{"formula": "a-InGaZnO4 (cooling rate 3 K/ps)", "case": "O atom (bonded to 1 In and 3 Zn; 3.05 Å from the defect) at an O vacancy (charge +2; the missing O was bonded to 1 In and 2 Ga; nearest metals Ga at 2.4 Å, Zn at 2.7 Å, Ga at 2.7 Å, In at 2.8 Å and Zn at 2.8 Å)", "xc": "HSE06 on r²SCAN geometries", "remark": "such values missed their lab check; a learned potential made the glass; the sign means little, as η is near 1", "¹⁷O NMR quadrupolar coupling parameter C_Q [MHz]": -3.59}